First-principles data

Al4NbTa3 (I4/mmm, #139), lattice parameters set to Ta3NbRu4 values / DFT-PBEsol / calculated band gap: 0.0 eV
ε-FeSi (P213, #198), +0.8% (001) biaxial strain / DFT-r2SCAN / calculated band gap: 0.3 eV [experiment: unstrained FeSi (ε, B20, P213): band gap 0.06 eV]
SnGeSc2Sb2S8 (C222, #21), +4.5% (001) biaxial strain / DFT-PBEsol / calculated band gap: 0.2 eV
BiAsSe2Te (R3m, #160), lattice parameters set to BiSbSe2Te values / DFT-HSE06 / calculated band gap: 0.7 eV
YScSi2O7 (C2), +1.2% biaxial strain in the (001) plane / HSE03 / calculated band gap: 6.3 eV
willemite-II Si3N4, +0.8% [001] uniaxial strain / DFT-PBE / calculated band gap: 4.0 eV [experiment: unstrained Si3N4 (amorphous): band gap 5.0 eV (298 K)]
SnSi3 (P-4m2, #115) / HSEsol / calculated band gap: 0.7 eV
Ti2CO2 (I-4m2, #119), at a pressure of 12 GPa / GW (G0W0 from PBE) / calculated band gap: 1.3 eV